Calculated properties

SevenNet-l3i5 (machine-learned potential) run on TiCu2Ni3 in Imm2 finished: VRH shear modulus G = 65.66 GPa, isotropic Young's modulus in the Voigt–Reuss–Hill (VRH) scheme = 178.0 GPa, ω_max(Γ) of the simulation cell = 413.1 1/cm, ΔH_mix relative to TiCu₅ (F4̄3m) and TiNi₅ (F4̄3m) = 5.036 meV/atom, VRH Poisson's ratio = 0.355, longitudinal sound velocity vl (polycrystalline) = 6.060 km/s
MACE-MPA-0 (machine-learned potential) run on Nb₃WRh₄Ni₈ in I4/mmm finished: VRH shear modulus G = 114.1 GPa, isotropic Young's modulus in the Voigt–Reuss–Hill (VRH) scheme = 297.6 GPa, ω_max(Γ) of the simulation cell = 244.5 1/cm, ΔH_mix relative to WRhNi₂ (P4/mmm) and NbRhNi₂ (P4/mmm) = -13.75 meV/atom, VRH Poisson's ratio = 0.304, longitudinal sound velocity vl (polycrystalline) = 6.204 km/s
MACE-MPA-0 (machine-learned potential) run on CsYMnBr₆ in P312 finished: VRH shear modulus G = 5.97 GPa, isotropic Young's modulus in the Voigt–Reuss–Hill (VRH) scheme = 15.85 GPa, stiffness matrix element C11 = 32.68 GPa, stiffness matrix element C12 = 18.57 GPa, stiffness matrix element C13 = 9.76 GPa, stiffness matrix element C33 = 14.44 GPa
MACE-MPA-0 (machine-learned potential) run on ZrSnGeSiO8 in P1 finished: VRH shear modulus G = 11.57 GPa, isotropic Young's modulus in the Voigt–Reuss–Hill (VRH) scheme = 26.95 GPa, ω_max(Γ) of the simulation cell = 974.7 1/cm, VRH Poisson's ratio = 0.165, longitudinal sound velocity vl (polycrystalline) = 3.126 km/s, polycrystalline transverse sound velocity = 1.980 km/s
MACE-MPA-0 (machine-learned potential) run on MoWIr₂Rh₆Ni₆ in I4̄2m finished: VRH shear modulus G = 110.1 GPa, isotropic Young's modulus in the Voigt–Reuss–Hill (VRH) scheme = 289.2 GPa, ω_max(Γ) of the simulation cell = 222.7 1/cm, ΔH_mix relative to MoIrRh₃Ni₃ (P4̄m2) and WIrRh₃Ni₃ (P4̄m2) = 0.342 meV/atom, VRH Poisson's ratio = 0.313, longitudinal sound velocity vl (polycrystalline) = 5.632 km/s
MACE-MPA-0 (machine-learned potential) run on CaZrAs₂O₈ in C2/m finished: VRH shear modulus G = 35.86 GPa, isotropic Young's modulus in the Voigt–Reuss–Hill (VRH) scheme = 89.15 GPa, ω_max(Γ) of the simulation cell = 887.8 1/cm, VRH Poisson's ratio = 0.243, longitudinal sound velocity vl (polycrystalline) = 5.294 km/s, polycrystalline transverse sound velocity = 3.084 km/s
DFT-HSE06 run on Cs₂CdNiF₆ in Fm3̄m (remark: not the ground state) finished: VRH shear modulus G = 32.50 GPa, isotropic Young's modulus in the Voigt–Reuss–Hill (VRH) scheme = 83.89 GPa, stiffness matrix element C11 = 109.1 GPa, stiffness matrix element C12 = 45.51 GPa, stiffness matrix element C44 = 32.97 GPa, highest spin magnetic moment among all atomic sites = 1.813 Bohr magnetons
PET-OMAD-S (machine-learned potential) run on Cd₂Hg₂Zn₄Se₇S in Pm finished: VRH shear modulus G = 19.98 GPa, isotropic Young's modulus in the Voigt–Reuss–Hill (VRH) scheme = 53.63 GPa, ω_max(Γ) of the simulation cell = 298.1 1/cm, ΔH_mix relative to CdHgZn₂S₄ (R3m) and CdHgZn₂Se₄ (R3m) = -3.856 meV/atom, VRH Poisson's ratio = 0.342, longitudinal sound velocity vl (polycrystalline) = 3.681 km/s